Calculated properties

Compound; Space group; Case; Method; Remark; Result
RbO₈; P1̄; Ba replacing Rb, 16.7% Ba-doped; HSEsol; -; density of states within about 0.4 eV of the Fermi level 0.152 states/eV per atom
TaTi3C4; Cmmm; neutral Ta vacancy, 48-atom cell; r²SCAN; -; density of states within about 0.4 eV of the Fermi level 0.210 states/eV per atom
Cr₆AlP; Pm3̄; Cl replacing P, 1 in every 4 substituted; HSE06; -; density of states within about 0.4 eV of the Fermi level 0.494 states/eV per atom
CaTaPd₆; P4/mmm; -; r²SCAN; doubtful; density of states within about 0.4 eV of the Fermi level 0.248 states/eV per atom
CrZn6; I4/mmm; Au substituting for Zn (site 1 of 2), 1 in 24; optPBE-vdW; -; "density of states within about 0.4 eV of the Fermi level 0.457 states/eV per atom; spin polarisation near the Fermi level -9.07 %; net spin moment of the cell 1.502 μB; largest spin moment on one atom 2.231 μB"
Mg₂In₉Sn; P4/mmm; neutral vacancy on the In sublattice (site 2 of 4), 24-atom host supercell; r²SCAN; -; density of states within about 0.4 eV of the Fermi level 0.420 states/eV per atom
SrY₂Al₉; R3̄m; -; r²SCAN; -; density of states within about 0.4 eV of the Fermi level 0.417 states/eV per atom
Al₄N₂PAs; P3m1; -; rev-vdW-DF2; -; density of states within about 0.4 eV of the Fermi level 0.048 states/eV per atom
FeCo₂PdNi₄; P4̄m2; neutral vacancy on the Pd sublattice, 32-atom host supercell; r2SCAN+rVV10; -; "density of states within about 0.4 eV of the Fermi level 0.834 states/eV per atom; spin polarisation near the Fermi level -66.74 %; net spin moment of the cell 39.63 μB; largest spin moment on one atom 3.086 μB"
NiAl₂O₄; I4₁/amd; C replacing O, 1 in every 16 substituted; r²SCAN; -; "density of states within about 0.4 eV of the Fermi level 0.029 states/eV per atom; spin polarisation near the Fermi level -71.96 %; net spin moment of the cell 6 μB; largest spin moment on one atom 1.665 μB"
MgY₂Sc; P4mm; -; GGA-PBEsol; -; density of states within about 0.4 eV of the Fermi level 1.382 states/eV per atom
Sc₃IrO₇; C222₁; neutral vacancy on the O sublattice (site 4 of 5), 44-atom host supercell; GGA-PBEsol; "not the ground state; doubtful: the cells may be in different spin or electronic states, so their differences needn't come from the stated change"; "density of states within about 0.4 eV of the Fermi level 0.356 states/eV per atom; spin polarisation near the Fermi level -20.03 %; net spin moment of the cell 3.85 μB; largest spin moment on one atom 0.720 μB"